Calculated properties

Formula; Symmetry; System; Method; Remark; Result
gas-phase dissociation GaMe2(NCO) → GaMe2 + NCO; -; -; CCSD(T)//ωB97X-D3(BJ); not checked against measurements; dissociation energy at 0 K 4.78 eV
the aqueous cleavage of the Si-O bond of SiF3-OSiH3 (a cluster model of SiO2) by OH⁻ with N(CH3)4⁺; -; 3 further explicit waters, etchant at 1 mol/L, its parts already together, associative path; ωB97M-V/SMD//B3LYP-D4; this method missed its lab check; "relative electronic energy of TS4 (Si–O bond breaking, separated reactants set to zero) -104.3 kJ mol⁻¹; E_elec(PC) rel. to isolated reactants -151.4 kJ mol⁻¹"
wurtzite AlN:B with 8.33% cation substitution and B columns running along the c axis; -; stress-free, Al44B4N48 cell; r2SCAN+rVV10; -; "cell volume divided by the number of cation sites 19.89 Å3; c/a axial ratio 1.599; average internal parameter u 0.3819"
bixbyite In2O3; Ia-3; vacancy of O, net spin 0 μB at charge +2 and 1 μB at charge +1; DD-r2SCAN; "the host also self-traps holes; such values missed their lab check"; full width at half maximum of the emission band at 0 K for hole capture at charge +1 0.42 eV
CaRhIn intermetallic; No. 62; r2SCAN structure, axes b < a < c; HSE06 + Boltzmann transport with a constant mean free path; not checked against measurements; "transverse orbital magnetoresistance Δρ/ρ at Bλ = 100 T nm (averaged over three axes) 3.2 %; transverse orbital magnetoresistance Δρ/ρ at Bλ = 1000 T nm (averaged over three axes) 58 %; orbital Δρ∥/ρ0 averaged over three axes at Bℓ = 100 T·nm 1.8 %; orbital Δρ∥/ρ0 averaged over three axes at Bℓ = 1000 T·nm 28 %"
the reaction CH2CCH* → CHCCH* + H* on Al-terminated RuAl(100); -; -; harmonic transition-state theory on optB88-vdW//rev-vdW-DF2; the same calculation in rev-vdW-DF2 missed its lab check on barriers; "log10 of the forward rate constant in s⁻¹ at 200 °C -2.3; log10 of the forward rate constant in s⁻¹ at 300 °C 0.4; log10 of the forward rate constant in s⁻¹ at 400 °C 2.3; log₁₀(k_−1/s⁻¹), reverse step, per site with θ = 1 for each reacting adsorbate, T = 300 °C 2.4"
Σ21 (4-21)[11-2] symmetric tilt grain boundary in L12 Al3Sc; -; -; DFT-PBEsol; not checked against measurements; grain-boundary energy, γGB 1.024 J m-2
e + Ni(CO)3(OH2) → CO + Ni(CO)2(OH2)+ + 2e (dissociative ionization, gas phase); -; -; r2SCAN-D4//ωB97X-D3(BJ); "not checked against measurements; the double hybrid and the other functionals disagree"; 0 K thermochemical threshold energy 8.82 eV
amorphous Ga-Zn oxide (Ga:Zn = 2:1); -; "Zn atom (bonded to 4 O; to 5 O without the defect; 2.61 Å from the defect) at an O vacancy (charge 0; the missing O was bonded to 2 Ga and 2 Zn; nearest metals Ga at 1.4 Å, Ga at 1.6 Å, Zn at 2.1 Å, Zn at 2.6 Å and Ga at 3.4 Å)"; DFT-r2SCAN; "not checked against measurements; a learned potential made the glass; with the core hole its sign may differ"; "initial-state Zn 1s core-level binding energy shift relative to the Zn average in the defect-free film -0.44 eV; initial-state Zn 1s core-level binding energy shift relative to the same atom in the defect-free structure -0.01 eV"
Mn substituting for Si at the coincidence interface of C54 TiSi2(001) with Si-terminated 3C-SiC(111); -; substituting for Si 3.2 Å from the interface plane, one solute atom per 0.59 nm², matched at 3:7 surface cells, rotated by 10.7°, SiC strained by 1.6% and 1%, with a the shortest axis and c the longest; DFT-r2SCAN; "not checked against measurements; an idealized interface, with no sites tried inside the SiC"; energy change on moving the solute from a substitutional site in bulk TiSi2 to the segregation site -1.17 eV
the gas-phase dissociation CFBrI2⁺ (rearranged) → CFBrI⁺ + I; -; -; ωB97M-V//ωB97X-D3(BJ); not checked against measurements; ΔE of dissociation at 0 K 0.26 eV
aqueous reaction H2SO4 + In(OH)2(OIn(OH)2(H2O))(H2O) → S(O)2(OH)(OIn(OH)2(H2O)) + In(OH)3(H2O); -; undissociated molecules at 1 mol/L in pure water, no explicit solvent; r2SCAN-D4/SMD//B3LYP-D4; checked against only a few measurements; ΔG of reaction (25 °C) -46.9 kJ mol⁻¹
MoO2Cl2 adsorbed on an amorphous HfO2 surface carrying 6.7 F per nm²; -; coverage 0.84 per nm², intact; RPA+rSE@PBEsol//r2SCAN+rVV10; "not checked against measurements; one small patch, and a learned potential made the glass; the surface is metastable, as it has a lower form; at best metastable, as a reacted form is lower in r2SCAN+rVV10"; adsorption energy (negative if bound) -1.59 eV
one Li atom on suspended single-layer 1H-WS2 with two vertically aligned S vacancies, one per face; -; where it lands; r2SCAN+rVV10; this method missed its lab check; distance from the sheet's mid-plane 2.50 Å
a-In-Ga-O (cation ratio In:Ga = 3:1); -; "O atom (bonded to 1 In and 2 Ga; to 2 In and 1 Ga without the defect; 2.92 Å from the defect) at interstitial H (charge -1; as a hydroxyl; nearest metals Ga at 2.5 Å, In at 2.6 Å, In at 2.9 Å, Ga at 3.0 Å and In at 3.1 Å)"; DFT-r2SCAN; "such values missed their lab check; a learned potential made the glass; metals trap two of the electrons, and in HSE06 such forms are almost never as stable as charge +1"; "¹⁷O C_Q 5.47 MHz; asymmetry parameter of the nuclear quadrupole interaction 0.31"
nickel monoaluminide (NiAl); No. 221; fluorine trapped by the nickel vacancy, F next to 2 Al, including the vacancy's formation, F taken from F2 gas, removed Ni referred to the pure element; DFT-r2SCAN; not checked against measurements; "solution energy without ZPE correction -0.77 eV; heat of solution with zero-point correction -0.77 eV"
loss of Cl⁻ from gaseous BClI⁻ to give BI; -; -; ωB97M-V//ωB97X-D3(BJ); not checked against measurements; ΔE of dissociation at 0 K 1.85 eV
W(110) (clean surface); -; reaction Ru(EtCp)(NC4H4) → Ru(EtCp)* + NC4H4* (Ru(EtCp)(NC4H4) = (ethylcyclopentadienyl)(pyrrolyl)ruthenium), 1.13 nm² cell; rev-vdW-DF2//r2SCAN+rVV10; "r2SCAN+rVV10 missed its lab check on barriers; a higher saddle may lie on the way; crowded by its periodic images; the adsorbed molecule has a nearly broken bond"; barrier height measured from the adsorbed state 1.22 eV
molybdenum pentafluoride (MoF5); No. 12; -; r2SCAN+rVV10//rev-vdW-DF2; "not checked against measurements; has imaginary modes; open d shells are described poorly without a U"; harmonic formation enthalpy at 298 K relative to solid Mo and gaseous F2 at 1 bar -2.684 eV/atom
zinc-blende SiGe; -; germanium–silicon divacancy, an ordered alloy, charge -2, spin 1, about Cs symmetry, nucleus: Ge with 4 Si at 2.40 to 2.43 Å, 4.06 Å from the atom with the most spin, mean of 2 alike; DD-PBE0 on HSE06 geometries; the isotropic part lacks core polarization; "⁷³Ge Fermi contact hyperfine interaction -5.67 MHz; ⁷³Ge dipolar hyperfine constant T (A∥ = a_iso + 2T) -0.87 MHz"
bare C54-TiSi2(001) versus amorphous SiO2 with 4.1 OH per nm²; -; "initial uptake of tricarbonyl(trimethylenemethane)ruthenium after the inhibitor 3-hexyne (100 Pa; a full layer wherever it stays), precursor at 10 Pa"; transition-state theory on r2SCAN+rVV10 (no better than guessing on published processes); "this method missed its lab check on sticking probabilities; first steps on ideal surfaces, not a film's selectivity; one patch of a glass that a learned potential made; the limits are for a further step that takes 1 s or no time; the reference surface relaxed to a lower form; the slab has a lower form; this approach missed its lab check on selectivity; uptake on TiSi2(001) is rough"; "log₁₀ of uptake rate on TiSi2(001) over SiO2 (lower limit, 150 °C) -14.4; log₁₀ of uptake rate on TiSi2(001) over SiO2 (lower limit, 250 °C) -14.3; log₁₀ of uptake rate on TiSi2(001) over SiO2 (lower limit, 350 °C) -14.2; upper limit of the common logarithm of the ratio of the uptake rate on the (001) surface of TiSi2 to that on SiO2 at 150 °C -11.4; upper limit of the common logarithm of the ratio of the uptake rate on the (001) surface of TiSi2 to that on SiO2 at 250 °C -7.8; upper limit of the common logarithm of the ratio of the uptake rate on the (001) surface of TiSi2 to that on SiO2 at 350 °C -4.6"
the Y vacancy on Si/Y-terminated CrB-type YSi(001); -; ideal cut; RPBE; "the same calculation in r2SCAN missed its lab check on pure metals' adatoms; this ideal face wouldn't be stable in equilibrium"; "hopping barrier along [100] 1.67 eV; effective diffusion barrier along [100], formation energy plus migration barrier, stoichiometric crystal at 300 °C 2.61 eV"
zirconium nitride (ZrN); No. 225; hydrogen interstitial migration, no tunneling; PBEsol + harmonic transition-state theory on rescaled r2SCAN geometries and vibrations; not checked against measurements; "log₁₀ D (D in m²/s) at 100 °C -22.1; log₁₀ D (D in m²/s) at 400 °C -14.7; log₁₀ D (D in m²/s) at 800 °C -11.3; effective activation energy of diffusivity, −kB d(ln D)/d(1/T), at 400 °C 1.23 eV; log₁₀ of the diffusivity prefactor in m²/s at 400 °C -5.6"
O vacancy with added H near the interface of Al2O3 on GaN(0001); -; 0.8 Å into the amorphous Al2O3 from interface 1, the Ga face, (0001), of GaN against Al2O3; HISS; "one site in one model; a lower structure may be missing; not checked against measurements"; energy gain on capture of a neutral H atom from vacuum (Fermi level at the centre of the GaN gap, positive if exothermic) 3.05 eV